First-principles data

* a-SiO2 (4.1 OH/nm²), reaction O-H* + RuCpEt(CO)2 → O-RuEt(CO)2* + CpH (RuCpEt(CO)2 = dicarbonyl(cyclopentadienyl)(ethyl)ruthenium) at a full inhibitor layer of (dimethylamino)trimethylsilane (bound by SiMe3(NMe2) + H* → SiC3H9* + C2H7N; 2.8 per nm²), cell footprint 1.45 nm², gas pressure set to 10 Pa: transition-state theory on ωB97M-V//r2SCAN+rVV10 (remark: not checked against measurements; one patch of a glass that a learned potential made; the separated products may be too high; the slab has a lower form; with estimated vibrations) Arrhenius desorption energy E_des of the gaseous product, T = 250 °C 0.82 eV, decadic logarithm of the rate constant for release of the gaseous product from the surface in s⁻¹ at 250 °C 8.6